First-principles data

Compound  Symmetry  Case  Method  Remark  Static εr  lab value
Mg3HgS4  P-43m  +1% biaxial strain in the (110) plane  PBEsol+D4  -  8.7  -
Cs₃RbS₂  P-4m2, #115  1 GPa  PBEsol  -  6.7  -
MgZnSnO₄  Imma, #74  -  PBEsol  -  10.1  -
Rb₄Pd₂SeS₃  Cm, #8  -  r2SCAN  -  8.6  -
MgHfIrGa  F-43m, #216  -  PBEsol  doubtful  34.1  -
In2Ge2O7  C2/m  on the lattice of Y2Ge2O7  PBEsol  -  16.6  -
SrCdH₂O₂F₂  Pm, #6  lattice parameters set to CaCdH₂O₂F₂ values  r2SCAN  -  7.9  -
SiN₂  Pa-3, #205  ε_biax = +2.4% in the (001) plane  r2SCAN  -  11.6  -
AgGaSnO₄  I-4, #82  lattice parameters set to AgScSnO₄ values  r2SCAN  -  9.0  -
Ca₃P₂O₈  C2/m, #12  -  r2SCAN+D3(BJ)-ATM  -  24.4  Ca3P2O8 (α, P21/c): static permittivity 9.1 (ceramic, microwave frequency, sintered 1500 C for 10 min)
Mg4Si3GeN8  P1  -1.2% uniaxial strain along [010]  r2SCAN  -  8.4  -
ScSb₂Se₄Br  C2/m, #12  -  PBEsol  doubtful  45.4  -
AlTaO₄  P2/c, #13  lattice parameters set to AlVO₄ values  r2SCAN  -  17.3  -
K₂SiF₂Cl₄  C2/m, #12  -  r2SCAN  -  5.9  -
LuBrI₂  P2₁/m, #11  lattice parameters set to LaBrI₂ values  r2SCAN+D3(BJ)  -  18.3  -
BiSbO₃  Pna2₁, #33  uniaxial strain ε = +3% along [100]  PBEsol  -  28.2  -
In₂Al₃PAs₄  I-4m2, #119  2 GPa  r2SCAN  -  11.4  -
Sr₄HfGe₃O₁₂  P-1, #2  -  r2SCAN  -  24.4  -
Hf₂N₂Se  Immm, #71  -  PBEsol  -  26.1  -
Cs₂K₂OIBr  I4mm, #107  -  r2SCAN  -  6.7  -
La₂TlO₄F  C2/m, #12  -  r2SCAN  -  23.9  -
BaCaPd2O6  Amm2  -  PBEsol  doubtful  19.5  -
KNa₂POS₃  Cm, #8  ε_biax = +4.5% in the (001) plane  r2SCAN  -  7.3  -
Li₂CdI₄  P-42m, #111  under biaxial strain of +2.4% in the (001) plane, other dimensions fixed  r2SCAN+D3(BJ)-ATM  -  5.6  -